crystal, space group, system, method, remark, result
dissociation of aqueous [MoO2(H2PO4)2(H2O)2] into H⁺ and [MoO2(H2PO4)2(OH)(H2O)]⁻, -, "ligand, in any protonation state: phosphate", r2SCAN-D4/SMD//B3LYP-D4 with 12 explicit outer waters, the same calculation in ωB97M-V/SMD missed its lab check; the method's mean absolute error on like measurements is 2.6 log units, pKa at 25 °C -0.6
amorphous In-Ga-Zn oxide (In:Ga:Zn = 1:2:1), -, "Ga atom (bonded to 5 O at 1.85 to 2.08 Å), defect-free, quenched sample 1", HSE06 on r2SCAN geometries, such values missed their lab check; a learned potential made the glass, quadrupole coupling C_Q of ⁷¹Ga -23.4 MHz
amorphous HfO2 with 6.7 OH/nm², -, "reaction O-H* + Hf(NMe2)4 → O-Hf(NMe2)3* + HNMe2 (first ligand exchange), 1.19 nm² cell", ωB97M-V//r2SCAN+rVV10, r2SCAN+rVV10 missed its lab check on barriers; a barrierless path may exist; a lower path may exist; one patch of a glass that a learned potential made, "activation barrier (from the adsorbed state) 0.44 eV; transition-state energy (relative to the separated reactants) -1.80 eV; reverse barrier (from the adsorbed products) 1.57 eV; overall barrier (largest rise from any state to a later one, desorption included) 1.17 eV"
wurtzite Al0.75Sc0.25N with silicon substituted on 6.25% of cation sites and a compensating cation-vacancy concentration of 2.08% of cation sites, -, "(0001) film at -3% biaxial strain, one quasi-random Al32Sc12Si3N48 cell", r2SCAN+rVV10, not checked against measurements, static permittivity perpendicular to c (at fixed strain) 9.07; static permittivity along c (at fixed strain) 11.31
water-induced Si–Si bond scission in the Si(SiH3)2(OH)-SiH3 cluster model of silicon in aqueous solution, -, "1 further explicit water, in pure water, direct path with no adduct", DLPNO-CCSD(T)/CBS//B3LYP-D4 plus ωB97M-V/SMD solvation, this method missed its lab check; the change with temperature is unreliable, "log10 of the Eyring rate per bond in s⁻¹ (80 °C, in pure water) -9.9; log10 of the Eyring rate per bond in s⁻¹ (160 °C, in pure water) -7.0"
cubic Si, "Fd-3m, No. 227", "Ti on Si's site at the extrinsic stacking fault on (111), charge 0, relative to its site in the bulk", PBEsol on rescaled r2SCAN geometries (VASP), not checked against measurements, "site energy (1.2 Å from the fault's middle, in cubic stacking) -0.027 eV; site energy (2.0 Å from the fault's middle, in hexagonal stacking) -0.007 eV; site energy (5.1 Å from the fault's middle, in cubic stacking) -0.029 eV"
Rh(C2H4)* → Rh* + C2H4* on the Rh(211) surface, -, -, rev-vdW-DF2, this method missed its lab check; the saddle is mainly another motion than the bond's breaking, activation barrier from the adsorbed reactant 0.50 eV
amorphous silicon oxycarbide with 9% C and no H (modelled as Si42C10O64), -, "one HCl molecule, at one cell's bottleneck, in a ring of 8 Si, 2 C and 6 O atoms, centred 1.79 Å from the nearest atom of the undisturbed glass, closest contact H to O 1.58 Å", transition-state theory on r2SCAN+rVV10, "not checked against measurements; the glass is a bond-switching model; for the intact gas, which may also react with the glass; uncertain by an order of magnitude or more; a real film may be far more permeable", "log10 of the permeability in mol/(m s Pa) (that cell's, dilute gas, 200 °C) -60.1; log10 of the permeability in mol/(m s Pa) (that cell's, dilute gas, 400 °C) -47.0; log10 of the permeability in mol/(m s Pa) (that cell's, dilute gas, 900 °C) -33.7"